Simulation summary

Crystal & Case & Theory & Remark & Result \\
\hline
gas-phase reaction Sc(OiPr)3 + NH3 → Sc(NH2)(OiPr)2 + iPrOH & - & ωB97M(2)//PBE0-D3(BJ) & not checked against measurements; the saddle lies below the separated products; the reactants first form a complex; the barrier from the reactants' complex may be much higher & enthalpy of activation at 298 K (one step, relative to separated reactants) -29.4 kJ/mol \\
the gas-phase reaction Ru(tmm)(CO)2 + Si(OH)(CH3)(OSiH3)2 → RuH(OSi(CH3)(OSiH3)2)(tmm)(CO)2 & second reactant: a molecular model of a silanol beside a methyl; surface modeled: a low-k organosilicate; tmm: trimethylenemethane & PBE0-D3(BJ)//ωB97X-D3(BJ) & not checked against measurements & activation enthalpy at 298 K relative to the separated reactants on the triplet surface 216.5 kJ/mol \\
reaction of Zn(C$_2$H$_5$)$_2$ with Si$_2$H$_6$ to form Zn(C$_2$H$_5$)(SiH$_3$) and SiH$_3$CH$_2$CH$_3$ in the gas phase & - & PW6B95-D3(BJ)//ωB97X-D3(BJ) & not checked against measurements & activation enthalpy ΔH‡ at 298 K for the singlet pathway from isolated reactants 124.9 kJ/mol \\
protonolysis reaction BCl$_3$(g) + HI(g) → BCl$_2$I(g) + HCl(g) & - & PBE0-D3(BJ)//ωB97X-D3(BJ) & the same calculation in ωB97M-V missed its lab check on activation energies & activation enthalpy ΔH‡ at 298 K for the singlet pathway from isolated reactants 83.2 kJ/mol \\
gas-phase reaction NbMe5 + H2O → NbMe4(OH) + CH4 & - & ωB97M(2)//PBE0-D3(BJ) & not checked against measurements; the barrier from the reactants' complex may be much higher & enthalpy of activation at 298 K (one step, relative to separated reactants) 13.6 kJ/mol \\
the gas-phase reaction ZrCp(OiPr)3 → ZrCpH(OiPr)2 + Me2CO & - & ωB97M(2)//PBE0-D3(BJ) & not checked against measurements; the saddle lies below the separated products & enthalpy of activation at 298 K (one step) 193.2 kJ/mol \\
gas-phase reaction Hf(MeCp)2Me(OMe) + NH3 → Hf(MeCp)2Me(NH2) + MeOH & - & CCSD(T)//ωB97M-V & not checked against measurements; the barrier from the reactants' complex may be much higher & enthalpy of activation at 298 K (one step, relative to separated reactants) 75.3 kJ/mol \\
homogeneous gas reaction in which SiH(CH$_3$)$_3$ and Al(CH$_3$)$_3$ swap ligands to yield Si(CH$_3$)$_4$ and AlH(CH$_3$)$_2$ & - & r²SCAN-D4//ωB97X-D3(BJ) & not checked against measurements & activation enthalpy ΔH‡ at 298 K for the singlet pathway from isolated reactants 78.9 kJ/mol \\